| Compound | Space group | System | Theory | Remark | Result |
|---|---|---|---|---|---|
| α-bismuth(III) telluride | - | Li at an interstitial site (Li_i) | HSE06 + a hydrogenic model with r2SCAN's band mass | a lower state may be missing; spin-orbit coupling matters here, and is left out; this method missed its lab check | E(+/0) - E_VBM 0.86 eV; E_CBM - E(+/0) 0.00 eV |
| elemental silicon-I | - | C–N complex (C_i–N_Si), total magnetic moment 1 μB for q = 0 and 0 μB for q = -1 | HISS | this method missed its lab check | E(0/-) - E_VBM 1.31 eV; E_CBM - E(0/-) 0.12 eV |
| IGZO (ZnInGaO4) | R3m | substitutional Ir on the In site (Ir_In) | HSE06 | spin-orbit coupling matters here, and is left out; less sure for a partly filled d or f shell; a charge may not be stable; the carriers may be the host's own; the host's gap may be too narrow | E(3+/2+) - E_VBM 0.01 eV; E_CBM - E(3+/2+) 3.04 eV |
| α-quartz silicon dioxide | - | vacancy–C complex (V_O–C_O), total magnetic moment 1 μB for q = +1 and 2 μB for q = 0 | HISS | the spin is unsure; this method missed its lab check | E(+/0) - E_VBM 4.45 eV; E_CBM - E(+/0) 4.53 eV |
| ferroelectric LN | R3c | substitutional Rh on the Nb site (Rh_Nb) | DD-RSH-CAM | less sure for a partly filled d or f shell | E(+/-) - E_VBM 2.64 eV; E_CBM - E(+/-) 3.56 eV; E(-/2-) - E_VBM 2.77 eV; E_CBM - E(-/2-) 3.43 eV |
| wurtzite beryllia | - | substitutional Pt on the Be site (Pt_Be) | r2SCAN with HSE06 band edges | spin-orbit coupling matters here, and is left out; less sure for a partly filled d or f shell; an unsure finite-size correction; the host's gap may be too narrow | E(2+/+) - E_VBM 1.83 eV; E_CBM - E(2+/+) 7.73 eV; E(2-/4-) - E_VBM 8.29 eV; E_CBM - E(2-/4-) 1.27 eV |
| wurtzite gallium(III) nitride | - | substitutional Nb on the Ga site (Nb_Ga), minimum-energy configuration at every charge state | r2SCAN | not checked against measurements | E(2+/+) - E_VBM 1.90 eV; dε(+2/+1)/dP, referenced to the VBM -4 meV/GPa; rate of change with pressure of E_C − E_T for the (+2/+1) level 40 meV/GPa |
| CdI2-type hafnium disulphide | - | substitutional B on the S site (B_S) | r2SCAN+rVV10 with HSE06 band edges | a charge may not be stable | E(2-/3-) - E_VBM 1.74 eV; E_CBM - E(2-/3-) 0.11 eV |